Simulation summary

formula & theory & result \\
\hline
ligand-exchange pathway from SiH$_{3}$I + AlH$_{3}$ to SiH$_{4}$ + AlH$_{2}$I in the gas phase & ωB97M-V//ωB97X-D3(BJ) & transmission coefficient κ (Eckart tunneling, highest TS, 100 °C) 1; transmission coefficient κ (Eckart tunneling, highest TS, 200 °C) 1; transmission coefficient κ (Eckart tunneling, highest TS, 300 °C) 1; transmission coefficient κ (Eckart tunneling, highest TS, 400 °C) 1 \\
ligand-exchange pathway from TaH$_{3}$(CH$_{3}$O)$_{2}$ + AlH$_{3}$ to TaH$_{4}$(CH$_{3}$O) + AlH$_{2}$(CH$_{3}$O) in the gas phase & ωB97M-V//ωB97X-D3(BJ) & transmission coefficient κ (Eckart tunneling, highest TS, 100 °C) 1; transmission coefficient κ (Eckart tunneling, highest TS, 200 °C) 1; transmission coefficient κ (Eckart tunneling, highest TS, 300 °C) 1; transmission coefficient κ (Eckart tunneling, highest TS, 400 °C) 1 \\
the gas-phase protolysis MoO(CH3O)3Cl + CH3OH → MoO(CH3O)4 + HCl & ωB97M-V//ωB97X-D3(BJ) & transmission coefficient κ (Eckart tunneling, highest TS, 100 °C) 1; transmission coefficient κ (Eckart tunneling, highest TS, 200 °C) 1; transmission coefficient κ (Eckart tunneling, highest TS, 300 °C) 1; transmission coefficient κ (Eckart tunneling, highest TS, 400 °C) 1 \\
ligand-exchange pathway from RuHF$_{4}$ + SiH$_{4}$ to RuH$_{2}$F$_{3}$ + SiH$_{3}$F in the gas phase & ωB97M-V//ωB97X-D3(BJ) & Eckart tunneling correction at the highest TS on the quartet (S = 3/2) path, 100 °C 1; Eckart tunneling correction at the highest TS on the quartet (S = 3/2) path, 200 °C 1; Eckart tunneling correction at the highest TS on the quartet (S = 3/2) path, 300 °C 1; Eckart tunneling correction at the highest TS on the quartet (S = 3/2) path, 400 °C 1 \\